transition-state theory on RPBE with r2SCAN+rVV10's prefactor predicts that a single Cu adatom on Cu(100) under 3% of biaxial tension (remark: not checked against measurements) has a hopping rate per path in the easiest direction at 25 °C of 1400 s⁻¹, a hopping rate per path in the easiest direction at 100 °C of 110000 s⁻¹, a hopping rate per path in the easiest direction at 250 °C of 1.6e+07 s⁻¹ and a hopping rate per path in the easiest direction at 400 °C of 2.5e+08 s⁻¹.
transition-state theory on PBEsol predicts that a Rh monomer on W(211) (remark: the same calculation in r2SCAN+rVV10 missed its lab check on barriers) has a hopping rate per path in the easiest direction at 25 °C of 2600 s⁻¹, a hopping rate per path in the easiest direction at 100 °C of 160000 s⁻¹, a hopping rate per path in the easiest direction at 250 °C of 1.7e+07 s⁻¹ and a hopping rate per path in the easiest direction at 400 °C of 2.3e+08 s⁻¹.
transition-state theory on r2SCAN+rVV10 predicts that a single W adatom on one layer of pseudomorphic Re on Ru(0001) (remark: not checked against measurements; the added element's arrangement is assumed) has a hopping rate per path in the easiest direction at 25 °C of 5000 s⁻¹, a hopping rate per path in the easiest direction at 100 °C of 280000 s⁻¹, a hopping rate per path in the easiest direction at 250 °C of 2.7e+07 s⁻¹ and a hopping rate per path in the easiest direction at 400 °C of 3.4e+08 s⁻¹.